First-principles data

Crystal	Symmetry	Method	Result	expt.
tetragonal Be2PbSnP4	No. 82	r²SCAN	binding energy of a hydrogen-like donor 23.8 meV; orbital radius of a hydrogen-like donor 20.5 Å; static permittivity that screens a point charge 14.5	-
tetragonal KSrNb2O6	No. 123	r2SCAN+rVV10	shear modulus 112 GPa; Young's modulus 284 GPa	-
orthorhombic Y2MnCo2	No. 64	r²SCAN	largest atomic moment 3.60 μB; magnetisation 0.67 T; size of the spin polarisation at Fermi level 33 %; lead of parallel spins over the best other order 23 meV per magnetic atom	-
ZnSnSb2	I-42d	r2SCAN+rVV10	density 5.72 g/cm³; energy above competing phases -41 meV/atom; cohesive energy 2.77 eV/atom	density = 5.752 g/cm³ (chalcopyrite, X-ray)
rhombohedral BaAl2O(BO3)2	No. 155	r²SCAN	density 3.02 g/cm³; energy above competing phases 17 meV/atom; cohesive energy 6.50 eV/atom	-
LaCuOS	P4/nmm	HSE	net moment 0.00 μB/atom	-
orthorhombic CdAlSbTe	No. 25	r2SCAN+rVV10	net moment 0.00 μB/atom	-
monoclinic Ba3Si4P6	No. 11	r²SCAN	density 3.72 g/cm³; energy above competing phases -1 meV/atom; cohesive energy 4.29 eV/atom	-
monoclinic AcVO4	No. 14	r2SCAN+U	net moment 0.00 μB/atom	-
monoclinic ZrTa5C5	No. 8	RPBE	adsorption energy of H by RPBE -0.32 eV	-
orthorhombic Zn2TaN3(1 0 0) slab	No. 36	the study of adsorption in HSE06 (starting from r2SCAN's structures)	adsorption energy of CO by HSE06 -0.34 eV	-
monoclinic Ca5ZnO6(1 3 1) slab	No. 12	r²SCAN	semilocal electron affinity 0.43 eV; semilocal ionisation energy 4.62 eV	-